Simulation summary

Substitutional Sc on the Hf site in HfO<sub>2</sub> (space group Pca2<sub>1</sub>) (charge 0, spin 1/2, about C1 symmetry, nucleus: Sc with 7 O at 2.11 to 2.31 Å, part of the defect, 2.16 Å from the atom with the most spin) was studied in HSE (remark: a lower, rearranged state exists; the electron may be partly the host's own), where its N↑ − N↓ in the atom's Voronoi cell equals -0.010 electrons, its local s-channel spin population (PAW-sphere projection) equals -0.001 electrons, its net p-electron spin within the atom's projector augmented-wave sphere equals -0.002 electrons and its N<sub>d</sub>↑ − N<sub>d</sub>↓ in the atom's PAW sphere equals -0.010 electrons.
Within PBEsol on rescaled r2SCAN geometries, a substrate-free layer, 1.24 nm thick, parallel to the (010) plane of TiSi<sub>2</sub> (space group Fddd) (ordered oxygen adatoms on the upper surface at 4.9 per nm², 18 atomic planes, both surfaces ending in silicon and cut 0.72 Å above the nearest underlying titanium plane, axes a, b, c in order of increasing length) is found to have a N(E<sub>F</sub>) per atom of the conductor of 0.413 states/(eV atom).